Sr2CaTaO6 [C2/m] was studied in SevenNet-0 (machine-learned potential), where its Hill shear modulus equals 39.46 GPa, its Hill-averaged Young's modulus equals 104.8 GPa, its max. Γ phonon freq. (computed cell) equals 713.8 cm-1, its νH equals 0.328, its speed of sound (longitudinal, polycrystalline) equals 5.284 km/s and its polycrystalline shear wave velocity equals 2.674 km/s. Manganese-site chromium (Cr_Mn) in TaNbMoMn [P4mm] (1-in-8 replacement) was studied in DFT-PBEsol, where its substitution energy equals 0.31 eV. HfGeO4(110) [I41/amd] (slab thickness = 11.8 Å) was studied in TASK, where its electron affinity equals 2.72 eV. Ag6TeO6 [R-3] was studied in DFT-PBEsol, where its atomic volume equals 14.1 A^3/atom. A neutral Sc-on-Rh antisite in Sc3Rh2PdGa3 [P31m] (27-atom cell, from the pure elements) was studied in rev-vdW-DF2 (remark: doubtful: it includes the strain energy of another functional's geometry), where its formation energy equals 2.41 eV. Within SOGGA11, a neutral Mg-on-Si antisite (3-fold site) in MgLaSi2 [I41/amd] (32-atom cell) is found to have a mean density of states in a window of roughly ±0.4 eV centred on EF of 0.262 states/eV per atom. Within PBEsol+SOC, BaAg2SiSe2Te2(110) [Fmm2] (slab thickness = 10.9 Å) is found to have a theoretical VBM–CBM gap of 1.21 eV. Within DFT-r2SCAN, Au(110) [C2/m] (slab thickness = 9.9 Å) (remark: doubtful) is found to have a work function Φ of 5.27 eV. Experiment gives Au (fcc, Fm-3m) a work function of 5.2 eV (single crystal, (110) face). Within DFT-PBEsol, Hf2Se3(100) [P21/m] (slab thickness = 12.7 Å) is found to have a work function Φ of 4.24 eV. Within DFT-r2SCAN, Ti13Ni2(010) [P-1] (slab thickness = 12.8 Å) is found to have a work function Φ of 3.37 eV. A neutral scandium-on-yttrium antisite defect (Sc_Y) (site 2 of 2) in Y2Sc3InN6 [Pmm2] (24-atom supercell) was studied in r2SCANh, where its theoretical largest energy gap near the Fermi level equals 1.512 eV and its theoretical energy of the lowest unoccupied state relative to the highest occupied state equals 1.512 eV. Within LDA+SOC, Fe5Al4Si(101) [P4/mmm] (slab thickness = 5.5 Å) is found to have a mean density of states in a window of roughly ±0.2 eV centred on EF of 0.810 states/eV per atom, a highest spin moment of any atom of 2.549 μB and a magnitude of the largest atomic orbital magnetic moment of 0.077 μB. Within HSE06+D3(BJ), Pb substituting for Sn in NbSn2S6 [C2/m] (1 in 12) (remark: doubtful: the cells may differ in a second way, such as a distortion that only some of them made, so their differences needn't come from the stated change) is found to have a mean density of states in a window of roughly ±0.4 eV centred on EF of 0.161 states/eV per atom. Sulfur-site oxygen (O_S) in Li2CuAsS4 [I-42m] (1-in-20 replacement) was studied in r2SCANh, where its theoretical largest energy gap near the Fermi level equals 1.959 eV and its theoretical energy of the lowest unoccupied state relative to the highest occupied state equals 1.959 eV. Within r2SCAN+SOC, Sr2Ca2Bi2S [I4/mmm] is found to have an electron band mass of 0.25 m0. BaMoF6(11-20) [R-3m] (slab thickness = 3.7 Å) was studied in PBEsol+SOC, where its ionization potential equals 4.81 eV. ZrO2 [P42/nmc] was studied in DFT-PBEsol, where its Hill shear modulus equals 74.59 GPa, its Hill-averaged Young's modulus equals 197.8 GPa, its C11 equals 371.0 GPa, its C12 equals 224.1 GPa, its C13 equals 64.82 GPa and its C33 equals 307.5 GPa. Experimentally, it has a Young's modulus of 200 GPa (TZP ceramic). Experimentally, ZrO2 (monoclinic, P21/c) has a shear modulus of 97 GPa (polycrystal, extrapolated to zero porosity). Within PET-OMAD-S (machine-learned potential), calcium-site zirconium (Zr_Ca) in Sr2Ca6Ir [Fm-3m] (1-in-24 replacement) is found to have a substitution energy of 1.19 eV. Within DFT-HSE06, oxygen-site bromine (Br_O) (site 2 of 4) in InCuGa2O4 [P-1] (1-in-16 replacement) is found to have a substitution energy of 1.90 eV. La4YSn3(101) [I4/mcm] (slab thickness = 8.3 Å) was studied in DFT-r2SCAN, where its average nearest-neighbor distance ⟨dNN⟩ equals 3.197 Å, its z_max − z_min of the slab's atomic positions equals 6.783 Å and its minimum distance between any two atoms equals 3.054 Å. Mg2YAu [Cmcm] was studied in DFT-HSE06, where its theoretical VBM–CBM gap equals 0.00 eV. Within rev-vdW-DF2, MnIr2Al4(0001) [R-3m] (slab thickness = 13.4 Å) is found to have a mean density of states in a window of roughly ±0.2 eV centred on EF of 0.493 states/eV per atom, a near-EF spin polarization of -43.11 % and a highest spin moment of any atom of 3.007 μB. In2GaAs2Sb [C2/m] was studied in DFT-r2SCAN, where its mean density of states in a window of roughly ±0.4 eV centred on EF equals 0.442 states/eV per atom. LiBaInCl6(11-20) [P312] (slab thickness = 6.6 Å) was studied in DFT-HSE06, where its theoretical VBM–CBM gap equals 4.67 eV. Tungsten-site iron (Fe_W) (6-fold site) in NbWS3Te [Pmm2] (12.5% Fe substitution) was studied in DFT-HSE06, where its mean density of states in a window of roughly ±0.4 eV centred on EF equals 0.215 states/eV per atom. Within rVV10, a neutral interstitial hydrogen atom (H_i) in RbVOBr4 [C2] (28-atom host supercell, chemical potentials taken from the elemental phases) is found to have a formation energy of -0.13 eV. Within DFT-PBEsol, platinum-site lithium (Li_Pt) in L1₂-ordered Pt3Ag (4.17% Li substitution) is found to have a mean density of states in a window of roughly ±0.4 eV centred on EF of 0.879 states/eV per atom. The (110) surface of YScRuAg [P4mm] (9.3 Å film) was studied in optB88-vdW (remark: doubtful), where its mean density of states in a window of roughly ±0.2 eV centred on EF equals 0.731 states/eV per atom. Zn2Cd4S5Se [P1] was studied in PET-OMAD-S (machine-learned potential), where its bulk modulus K equals 63 GPa. Sr4CuAg3Zn2 [Cm] was studied in DFT (LDA), where its formation enthalpy equals -0.20 eV/atom. Within r2SCAN+D3(BJ), a neutral Zn vacancy (site 2 of 2) in MgHgZnS3 [P3m1] (48-atom cell) (remark: doubtful: the moment doesn't fit the electron count, so bands are partly filled on this k-mesh) is found to have a total magnetic moment per cell of 1.556 μB and a highest spin moment of any atom of 0.270 μB. Within DFT (LDA), IrAg2CuAl4(11-20) [P3m1] (slab thickness = 6.3 Å) (remark: doubtful: it includes the strain energy of another functional's geometry) is found to have a surface formation energy of 1.68 J/m².